1. Au₄Ba₃Mg₄ (I4̄3m): r2SCAN wavelength of the reflectance dip 520 nm, reflectivity at the bottom of the spectral dip 58 %
2. Bi₂CaLa₂ (P4/mbm): r²SCAN+rVV10 wavelength of the reflectance dip 700 nm, reflectivity at the bottom of the spectral dip 38 %
3. CuGa₅La₆ (Cmmm): r2SCAN wavelength of the reflectance dip 620 nm, reflectivity at the bottom of the spectral dip 58 %
4. CaY2Cu2AgIn3 (Amm2): r2SCAN wavelength of the reflectance dip 430 nm, reflectivity at the bottom of the spectral dip 49 %
5. PdRh₉Ti₂ (P4/mmm): r2SCAN wavelength of the reflectance dip 480 nm, reflectivity at the bottom of the spectral dip 67 %
6. CPtZr₃ (Imma): r2SCAN wavelength of the reflectance dip 410 nm, reflectivity at the bottom of the spectral dip 35 %
7. AgMgPtZn (F4̄3m): r2SCAN wavelength of the reflectance dip 420 nm, reflectivity at the bottom of the spectral dip 37 %
8. YAg4Al8 (I4/mmm): r2SCAN wavelength of the reflectance dip 660 nm, reflectivity at the bottom of the spectral dip 64 %
9. InY₃ (Immm): r2SCAN wavelength of the reflectance dip 690 nm, reflectivity at the bottom of the spectral dip 48 %
10. Hf₄Zr₃ (P6₃/m): r2SCAN wavelength of the reflectance dip 690 nm, reflectivity at the bottom of the spectral dip 57 %
11. InPd₃Ti (C2/c): r2SCAN wavelength of the reflectance dip 520 nm, reflectivity at the bottom of the spectral dip 52 %
12. Hf₂MoZn (P4/mmm): r2SCAN wavelength of the reflectance dip 580 nm, reflectivity at the bottom of the spectral dip 47 %
13. Y3ScAu4 (P4/mmm): r2SCAN wavelength of the reflectance dip 460 nm, reflectivity at the bottom of the spectral dip 29 %
14. Ce₂N₃Y (Immm): r2SCAN wavelength of the reflectance dip 460 nm, reflectivity at the bottom of the spectral dip 21 %
15. CaLa2Pt2 (P4/mbm): r2SCAN wavelength of the reflectance dip 440 nm, reflectivity at the bottom of the spectral dip 38 %
16. L21 Cu₂InTb: r2SCAN wavelength of the reflectance dip 440 nm, reflectivity at the bottom of the spectral dip 42 %